Computed values

PBEsol on HSE06 geometries gives the Sc_Hf–Si_Hf pair in ferroelectric orthorhombic hafnium oxide (spin-1/2 center with charge -2 and roughly C1 symmetry) (remark: the electron may be partly the host's own) a total spin-up minus spin-down population of the Hf atoms of 0.07 electrons, a total spin-up minus spin-down population of the O atoms of 0.36 electrons, a total spin-up minus spin-down population of the Sc atoms of 0.01 electrons and a total spin-up minus spin-down population of the Si atoms of 0.56 electrons.

PBEsol on HSE06 geometries gives the Sc_Hf–Sr_Hf pair in ordered Hf₀.₅Zr₀.₅O₂ in Pc, No. 7 (polar orthorhombic polymorph, (001) planes occupied alternately by hafnium and zirconium, defect with net charge 0, electron spin 1/2 and symmetry close to C1) (remark: a lower, rearranged state exists) a total spin-up minus spin-down population of the Hf atoms of -0.01 electrons, a total spin-up minus spin-down population of the O atoms of 0.99 electrons, a total spin-up minus spin-down population of the Sc atoms of 0.00 electrons, a total spin-up minus spin-down population of the Sr atoms of 0.02 electrons and a total spin-up minus spin-down population of the Zr atoms of 0.00 electrons.

DD-PBE0 on HSE06 geometries gives Hf_Mg in rock salt magnesium oxide (0 charge state, total spin 1, close to C2h) a total spin-up minus spin-down population of the Hf atoms of 1.17 electrons, a total spin-up minus spin-down population of the Mg atoms of 0.25 electrons and a total spin-up minus spin-down population of the O atoms of 0.58 electrons.

DD-PBE0 on HSE06 geometries predicts that Hf on Si's site next to Hf on Si's site in alpha-quartz SiO2 in P3221 (charge -1, spin 1/2, about C1 symmetry) has a total spin-up minus spin-down population of the Hf atoms of 0.65 electrons, a total spin-up minus spin-down population of the O atoms of 0.34 electrons and a total spin-up minus spin-down population of the Si atoms of 0.01 electrons.

r2SCAN on HSE06 geometries gives the Hf_Y–Hf_Y pair in cubic yttrium oxide in Ia3̄, No. 206 (-1 charge state, spin-1/2, at Y sites with 6 and 6 O neighbors at average distances of 2.28 and 2.28 Å respectively, near-C1 symmetry) a total spin-up minus spin-down population of the Hf atoms of 0.01 electrons, a total spin-up minus spin-down population of the O atoms of 0.37 electrons and a total spin-up minus spin-down population of the Y atoms of 0.62 electrons.

PBEsol on HSE06 geometries predicts that the La_Hf–Y_Hf pair in hafnium silicate in I4₁/amd, No. 141 (spin-1 center in the 0 charge state, symmetry close to C1) (remark: the defect's images may have set the spin's place) has a total spin-up minus spin-down population of the Hf atoms of -0.02 electrons, a total spin-up minus spin-down population of the La atoms of 0.03 electrons, a total spin-up minus spin-down population of the O atoms of 2.01 electrons, a total spin-up minus spin-down population of the Si atoms of -0.02 electrons and a total spin-up minus spin-down population of the Y atoms of 0.00 electrons.